DFT-r2SCAN predicts that Al diffusion along the Σ19 (116)[1-10] symmetric tilt grain boundary in bcc Mo (remark: this method missed its lab check) has a ΔE for moving the solute from its most stable bulk Mo site to the segregation site (negative = downhill) of -0.67 eV.

RPBE gives Al diffusion along the Mo(110)/Ti-terminated TiN(111) coincidence interface (14:13 lattice match, 0.8° rotation, strains of 0.2% and -2.7% in TiN) (remark: the same calculation in r2SCAN missed its lab check; an idealized interface) a ΔE for moving the solute from its most stable bulk Mo site to the segregation site (negative = downhill) of -0.12 eV.